Simulation summary

Calculations on scandium copper silver selenide (Sc2CuAgSe4) in Cm with DFT-PBEsol (remark: doubtful) yield a static dielectric constant of 21.1.
Calculations on strontium aluminum bismuth oxide (Sr2AlBiO6) in I4/m with DFT-HSE06 yield an E_form of -2.28 eV per atom.
Calculations on the Y-Cu-Tl compound YCuTl5 in P4/mmm with SevenNet-l3i5 (machine-learned potential) yield an E_form of -0.03 eV per atom.
With HSEsol, we obtain for the Ba-Mg-Ag compound BaMgAg in I4/mmm a density of states within about 0.2 eV of the Fermi energy of 0.581 states/eV per atom.
Calculations on NbPt in Pmma (-0.8% uniaxial strain along [001]) with DFT-r2SCAN yield a cell length a of 4.636 Å, a b-axis length of 2.794 Å, a cell length c of 4.992 Å, a ρ_calc of 14.79 g/cm³, an avg. NN distance rNN of 2.794 Å and a d_min(Pt–first shell) of 2.794 Å.
With TASK, we obtain for magnesium cadmium oxide (Mg6CdO7) in R-3m (in the Mg6ZnO7 lattice) a calculated lowest direct bandgap of 4.171 eV.
With PET-OMat-S (machine-learned potential), we obtain for Zn3InAlSeS5 in R3 an elastic-constant Debye temperature TD of 263.1 K.
Calculations on CuGaC4N4 in P-43m (+0.75% uniaxial strain along [111]) with DFT-HSE06 yield a calculated lowest direct bandgap of 4.786 eV.
Calculations on HfLuO6Sb in P312 with HISS yield a calculated lowest direct bandgap of 5.969 eV.
With SevenNet-l3i5 (machine-learned potential), we obtain for TiNbRh4Al2 in Pmm2 a lowest q = 0 optical phonon frequency ν_opt (minus sign if imaginary) of 54.48 cm-1.
With DFT-r2SCAN, we obtain for sodium europium bismuth sulfide (Na3Eu2BiS6) in C2/m a total magnetic moment per atom of 1.00 μ_B/atom.
Calculations on the Li-Sr-Pb-Bi compound Li2SrPbBi2 in P-3m1 with TASK yield an average electron effective mass of 0.12 m_e.
With DFT-r2SCAN, we obtain for Cd3Zn2Se2Te3 in Imm2 (+1% biaxial strain in the (010) plane) (remark: without LO-TO splitting) a highest phonon wavenumber at q = 0 (without LO–TO splitting) of 195 cm-1.
With optB88-vdW, we obtain for F2I2PdRb2 in Pmm2 an average electron effective mass of 0.79 m_e.
With r2SCAN+D3(BJ)-ATM, we obtain for strontium calcium tin nitride (SrCaSn2N4) in P4mm (remark: without LO-TO splitting) a highest phonon wavenumber at q = 0 (without LO–TO splitting) of 715 cm-1.
With DFT-PBEsol, we obtain for Mg2SnSiP4 in I-4 an elastic-constant Debye temperature TD of 370.0 K.